GW (G₀W₀@PBE) predicts that tetragonal zirconia (at 2.5 GPa) has a theoretical band gap of 5.57 eV. Measurements on ZrO2 (tetragonal, P42/nmc) at ambient pressure find a band gap of 5.8 eV. PBE gives HFeO<sub>2</sub> [Cmcm] (started as C2/m) a theoretical band gap of 0.00 eV. PBE+D3(BJ) gives Sn<sub>2</sub>S<sub>3</sub>Se [P2<sub>1</sub>/m] (-2.25% biaxial strain in the (001) plane) a theoretical band gap of 0.67 eV. PBE gives strontium magnesium tungstate (Sr<sub>2</sub>MgWO<sub>6</sub>) [P4/mbm] (remark: doubtful) a theoretical band gap of 0.00 eV. Experimentally, Sr2MgWO6 (I4/m) has an optical gap of 3.6 eV (onset of absorption, approximate). PBE+D3(BJ) gives NaH<sub>2</sub>AlCO<sub>5</sub> [Imma] a theoretical band gap of 5.10 eV. GW (G₀W₀@PBE) gives NaLiClBr [R3m] (-2.25% uniaxial strain along [0001], other dimensions held) a theoretical band gap of 7.14 eV. rev-vdW-DF2 gives TlSbPF [R3m] (+1.5% uniaxial strain along [1-100]) a theoretical band gap of 0.00 eV. TPSS predicts that LaYAl<sub>2</sub>O<sub>6</sub> [R32] (-0.5% uniaxial strain along [0001]) has a theoretical band gap of 4.68 eV. PBEsol predicts that titanium nitride (TiN) [P6<sub>3</sub>/mmc] (on the lattice of ZrN) has a theoretical band gap of 0.00 eV. Measurements on unstrained TiN (rock-salt (B1), Fm-3m) find a band gap of 0 eV (a metal, no gap). PBE gives Ta3MoS8 [Immm] (at 20 GPa) a theoretical band gap of 0.00 eV. GW (G₀W₀@PBE) predicts that h-boron nitride [P6<sub>3</sub>/mmc] (-1.5% biaxial strain in the (0001) plane) has a theoretical band gap of 5.10 eV. In experiments on unstrained BN (hexagonal, P63/mmc), the band gap is 6.0 eV. PW91 predicts that niobium-tin (Nb<sub>3</sub>Sn) [Pm-3m] (-1.5% biaxial strain in the (111) plane, other dimensions held) has a theoretical band gap of 0.00 eV. In experiments on unstrained Nb3Sn (phase not stated), the band gap is 0 eV (a metal, no gap). LDA predicts that CsCuF<sub>2</sub> [R-3m] has a theoretical band gap of 0.33 eV. HSE06 gives Lu2MoN2O2 [P-6m2] (at 2.5 GPa) a theoretical band gap of 0.00 eV. LDA predicts that MoSeTe [P-6m2] (+2% biaxial strain in the (0001) plane) has a theoretical band gap of 0.00 eV. PBEsol predicts that Cd4Mg4Te7Se [P3m1] has a theoretical band gap of 1.12 eV. r2SCAN predicts that FeAlNAs [P3m1] (remark: not the ground state) has a theoretical band gap of 0.00 eV. LDA predicts that Cu3Au-type MnNi<sub>3</sub> (-0.75% biaxial strain in the (001) plane) has a theoretical band gap of 0.00 eV. In experiments on unstrained MnNi3 (ordered fcc, Pm-3m), the band gap is 0 eV (metallic, no gap). LDA gives monoclinic GeBiSbTe4 [P2/m] a theoretical band gap of 0.00 eV. Measurements on GeBiSbTe4 (trigonal, R-3m) find a band gap of 0.2 eV. HSE06 predicts that TiHfO<sub>4</sub> [Cmmm] (+0.8% biaxial strain in the (001) plane) has a theoretical band gap of 3.69 eV. In the lab, TiHfO4 (orthorhombic, Pbcn) shows an optical gap of 3.42 eV (nanostructure, nanocrystalline sputtered film, allowed indirect transition, optical transmission). PBE predicts that GeSiO<sub>4</sub> [Cmmm] (+2% uniaxial strain along [001]) has a theoretical band gap of 2.76 eV. HSE06@PBE gives SnZnO<sub>2</sub> [P4mm] a theoretical band gap of 2.20 eV. HSEsol predicts that antifluorite copper(I) sulfide has a theoretical band gap of 0.33 eV. In experiments on Cu2S (γ), the band gap is 1.26 eV (80 K, indirect, converted from CdS, transmission and reflection). GFN1-xTB (tight binding) predicts that diamond (carbon) (-1.5% biaxial strain in the (001) plane, other dimensions held) has a theoretical band gap of 5.98 eV. When unstrained C (diamond II, Fd-3m) is measured, the band gap is 5.47 eV. WC gives ZrTiSiGe [Pmm2] (-1.5% uniaxial strain along [100]) a theoretical band gap of 0.00 eV. WC predicts that SnSi<sub>3</sub>O<sub>8</sub> [P3m1] has a theoretical band gap of 3.26 eV. GW (G₀W₀@PBE) predicts that MgZnO<sub>2</sub> [Pmn2<sub>1</sub>] (+1% biaxial strain in the (001) plane) has a theoretical band gap of 3.38 eV. Experiment gives Mg0.5Zn0.5O (alloy) a band gap of 4.5 eV (film). LDA predicts that ScGe<sub>2</sub>SbTe<sub>5</sub> [P3m1] has a theoretical band gap of 0.43 eV. HSEsol predicts that SnBi<sub>2</sub>Te<sub>4</sub> [I-4m2] has a theoretical band gap of 0.00 eV. PBEsol predicts that TiGeSi [C2/c] (-1.6% biaxial strain in the (001) plane) has a theoretical band gap of 0.00 eV. HSEsol gives ZrAl2 [Fd-3m] a theoretical band gap of 0.00 eV. When ZrAl2 (P63/mmc) is measured, the band gap is 0 eV (a metal, no gap). rSCAN gives Ga3Al2BN6 [Cm] (at 6 GPa) a theoretical band gap of 3.81 eV.